LaPdZnGe2 in I-4m2, No. 119, (100) facet, d_slab = 4.2 Å / PET-OMAD-S (machine-learned potential) / surface energy: 1.1 J/m²
Ti3W3Al2 in R32, No. 155, (10-10) facet, d_slab = 10.2 Å / hybrid DFT (HSE06) / near-Fermi-level density of states (DOS, window half-width ≈ 0.2 eV): 0.654 states/eV per atom
Ti5Zn4Al in P4/mmm, No. 123, (110) facet, d_slab = 7.9 Å / HISS (remark: doubtful) / net magnetic moment μ: 0.7 μB/atom
BaAg2Sb2 in P4/nmm, No. 129 / r2SCAN+SOC / average volume per atom: 27 A^3/atom